DFT results

## CH3CH2CH3 adsorbed on Ru(10-15)
detailed balance with unit sticking on rev-vdW-DF2 results
remark: this method missed its lab check on binding energies
log10 of the desorption rate constant in s⁻¹ (200 °C): 9.1
log10 of the desorption rate constant in s⁻¹ (300 °C): 10.3
log10 of the desorption rate constant in s⁻¹ (400 °C): 11.1

## AlH3 adsorbed on the Al/Co-terminated CoAl(110) surface
detailed balance with unit sticking on RPBE//rev-vdW-DF2 results
remark: the same calculation in rev-vdW-DF2 missed its lab check on binding energies
log10 of the desorption rate constant in s⁻¹ (200 °C): -16.6
log10 of the desorption rate constant in s⁻¹ (300 °C): -11.0
log10 of the desorption rate constant in s⁻¹ (400 °C): -7.1

## O2 adsorbed on Ni-terminated δ-Ni2Si(100) (axes b < a < c)
detailed balance with unit sticking on rev-vdW-DF2 results
remark: this method missed its lab check on binding energies; some starts fell apart, so it may be short-lived
log10 of the desorption rate constant in s⁻¹ (200 °C): -2.3
log10 of the desorption rate constant in s⁻¹ (300 °C): 0.9
log10 of the desorption rate constant in s⁻¹ (400 °C): 3.1

## NH3 adsorbed on Al-terminated γ-TiAl(110)
detailed balance with unit sticking on rev-vdW-DF2 results
remark: this method missed its lab check on binding energies
log10 of the desorption rate constant in s⁻¹ (200 °C): 6.7
log10 of the desorption rate constant in s⁻¹ (300 °C): 8.1
log10 of the desorption rate constant in s⁻¹ (400 °C): 9.0

## C2H6/Mo(321) adsorption system
detailed balance with unit sticking on r2SCAN+rVV10//rev-vdW-DF2 results
remark: the same calculation in rev-vdW-DF2 missed its lab check on binding energies
log10 of the desorption rate constant in s⁻¹ (200 °C): 9.6
log10 of the desorption rate constant in s⁻¹ (300 °C): 10.5
log10 of the desorption rate constant in s⁻¹ (400 °C): 11.0

## CH3CN adsorbed on the Al/Ni-terminated NiAl(110) surface
detailed balance with unit sticking on optB88-vdW//rev-vdW-DF2 results
remark: the same calculation in rev-vdW-DF2 missed its lab check on binding energies
log10 of the desorption rate constant in s⁻¹ (200 °C): 5.9
log10 of the desorption rate constant in s⁻¹ (300 °C): 7.8
log10 of the desorption rate constant in s⁻¹ (400 °C): 9.1

## CH3 adsorbed on Si/Ti-terminated C54-TiSi2(131) (axes a < b < c)
detailed balance with unit sticking on rev-vdW-DF2 results
remark: this method missed its lab check on binding energies
log10 of the desorption rate constant in s⁻¹ (200 °C): -7.0
log10 of the desorption rate constant in s⁻¹ (300 °C): -2.9
log10 of the desorption rate constant in s⁻¹ (400 °C): -0.1

## surface-bound AlClI2 on aluminum-terminated Al3Ta(110)
detailed balance with unit sticking on r2SCAN+rVV10//rev-vdW-DF2 results
remark: the same calculation in rev-vdW-DF2 missed its lab check on binding energies
log10 of the desorption rate constant in s⁻¹ (200 °C): -10.1
log10 of the desorption rate constant in s⁻¹ (300 °C): -5.4
log10 of the desorption rate constant in s⁻¹ (400 °C): -2.0

## AlH(CH3)I adsorbate on the aluminum-terminated (001) face of θ-CuAl2
detailed balance with unit sticking on optB88-vdW//rev-vdW-DF2 results
remark: the same calculation in rev-vdW-DF2 missed its lab check on binding energies
log10 of the desorption rate constant in s⁻¹ (200 °C): -2.1
log10 of the desorption rate constant in s⁻¹ (300 °C): 1.3
log10 of the desorption rate constant in s⁻¹ (400 °C): 3.6

## surface-bound NiCl2 on silicon-terminated NiSi2(111)
detailed balance with unit sticking on rev-vdW-DF2 results
remark: this method missed its lab check on binding energies
log10 of the desorption rate constant in s⁻¹ (200 °C): -16.7
log10 of the desorption rate constant in s⁻¹ (300 °C): -11.0
log10 of the desorption rate constant in s⁻¹ (400 °C): -7.0

## WBr4/W(110) adsorption system
detailed balance with unit sticking on RPBE//rev-vdW-DF2 results
remark: the same calculation in rev-vdW-DF2 missed its lab check on binding energies; some starts fell apart, so it may be short-lived
log10 of the desorption rate constant in s⁻¹ (200 °C): -19.6
log10 of the desorption rate constant in s⁻¹ (300 °C): -13.0
log10 of the desorption rate constant in s⁻¹ (400 °C): -8.4

## SiH2F2 adsorbed on the Ni/Si-terminated NiSi(111) surface
detailed balance with unit sticking on optB88-vdW//rev-vdW-DF2 results
remark: the same calculation in rev-vdW-DF2 missed its lab check on binding energies
log10 of the desorption rate constant in s⁻¹ (200 °C): 12.1
log10 of the desorption rate constant in s⁻¹ (300 °C): 12.5
log10 of the desorption rate constant in s⁻¹ (400 °C): 12.8

## AlI3 adsorbed on the Al/Ir-terminated IrAl(110) surface
detailed balance with unit sticking on optB88-vdW//rev-vdW-DF2 results
remark: the same calculation in rev-vdW-DF2 missed its lab check on binding energies
log10 of the desorption rate constant in s⁻¹ (200 °C): -15.7
log10 of the desorption rate constant in s⁻¹ (300 °C): -10.0
log10 of the desorption rate constant in s⁻¹ (400 °C): -6.0

## Si2Cl6 adsorbed on Co/Si-terminated CoSi(100)
detailed balance with unit sticking on r2SCAN+rVV10//rev-vdW-DF2 results
remark: the same calculation in rev-vdW-DF2 missed its lab check on binding energies; some starts fell apart, so it may be short-lived; the slab's lower magnetic state isn't used
log10 of the desorption rate constant in s⁻¹ (200 °C): -1.4
log10 of the desorption rate constant in s⁻¹ (300 °C): 1.9
log10 of the desorption rate constant in s⁻¹ (400 °C): 4.2

## HCN/Ir(211) adsorption system
detailed balance with unit sticking on optB88-vdW//rev-vdW-DF2 results
remark: the same calculation in rev-vdW-DF2 missed its lab check on binding energies
log10 of the desorption rate constant in s⁻¹ (200 °C): -3.6
log10 of the desorption rate constant in s⁻¹ (300 °C): -0.1
log10 of the desorption rate constant in s⁻¹ (400 °C): 2.3

## CH3NH2/Cu(111) adsorption system
detailed balance with unit sticking on rev-vdW-DF2 results
remark: this method missed its lab check on binding energies
log10 of the desorption rate constant in s⁻¹ (200 °C): 8.3
log10 of the desorption rate constant in s⁻¹ (300 °C): 9.6
log10 of the desorption rate constant in s⁻¹ (400 °C): 10.5

## Al(N(CH3)2)2(Me-amd) adsorbed on Al-terminated RuAl(100), Me-amd: N,N'-dimethylacetamidinate
detailed balance with unit sticking on rev-vdW-DF2 results
remark: this method missed its lab check on binding energies
log10 of the desorption rate constant in s⁻¹ (200 °C): -5.7
log10 of the desorption rate constant in s⁻¹ (300 °C): -0.6
log10 of the desorption rate constant in s⁻¹ (400 °C): 3.0

## MoOI3 adsorbed on the Si-terminated (10-11) surface of hexagonal MoSi2
detailed balance with unit sticking on r2SCAN+rVV10//rev-vdW-DF2 results
remark: the same calculation in rev-vdW-DF2 missed its lab check on binding energies; the surface itself rearranges
log10 of the desorption rate constant in s⁻¹ (200 °C): -21.0
log10 of the desorption rate constant in s⁻¹ (300 °C): -14.0
log10 of the desorption rate constant in s⁻¹ (400 °C): -9.1

## surface-bound NbCl3 on silicon-terminated NbSi2(10-12)
detailed balance with unit sticking on RPBE//rev-vdW-DF2 results
remark: the same calculation in rev-vdW-DF2 missed its lab check on binding energies; the surface itself rearranges
log10 of the desorption rate constant in s⁻¹ (200 °C): -11.0
log10 of the desorption rate constant in s⁻¹ (300 °C): -5.8
log10 of the desorption rate constant in s⁻¹ (400 °C): -2.1

## HN(CH3)2 adsorbed on Si-terminated ZrSi2(021) (axes c < a < b)
detailed balance with unit sticking on optB88-vdW//rev-vdW-DF2 results
remark: the same calculation in rev-vdW-DF2 missed its lab check on binding energies
log10 of the desorption rate constant in s⁻¹ (200 °C): 6.8
log10 of the desorption rate constant in s⁻¹ (300 °C): 8.6
log10 of the desorption rate constant in s⁻¹ (400 °C): 9.7

## SiHCl3/Rh(111) adsorption system
detailed balance with unit sticking on r2SCAN+rVV10//rev-vdW-DF2 results
remark: the same calculation in rev-vdW-DF2 missed its lab check on binding energies; some starts fell apart, so it may be short-lived; the slab's lower magnetic state isn't used
log10 of the desorption rate constant in s⁻¹ (200 °C): 8.2
log10 of the desorption rate constant in s⁻¹ (300 °C): 9.4
log10 of the desorption rate constant in s⁻¹ (400 °C): 10.2

## SiHBr3/t-WSi2(112) (Si-terminated)
detailed balance with unit sticking on rev-vdW-DF2 results
remark: this method missed its lab check on binding energies
log10 of the desorption rate constant in s⁻¹ (200 °C): 12.0
log10 of the desorption rate constant in s⁻¹ (300 °C): 12.8
log10 of the desorption rate constant in s⁻¹ (400 °C): 13.3

## surface-bound TaI3 on silicon-terminated TaSi2(10-12)
detailed balance with unit sticking on rev-vdW-DF2 results
remark: this method missed its lab check on binding energies; the surface itself rearranges
log10 of the desorption rate constant in s⁻¹ (200 °C): -34.9
log10 of the desorption rate constant in s⁻¹ (300 °C): -25.5
log10 of the desorption rate constant in s⁻¹ (400 °C): -19.0

## Al(N(CH3)2)F2 adsorbed on Al-terminated Al3Ti(110)
detailed balance with unit sticking on rev-vdW-DF2 results
remark: this method missed its lab check on binding energies
log10 of the desorption rate constant in s⁻¹ (200 °C): -7.6
log10 of the desorption rate constant in s⁻¹ (300 °C): -3.1
log10 of the desorption rate constant in s⁻¹ (400 °C): 0.0